{"formula": "trigonal In2AlP3", "sg": "P3m1, trigonal", "case": "-1.6% uniaxial strain along [0001]", "xc": "HSE", "calculated smallest direct gap [eV]": 2.010}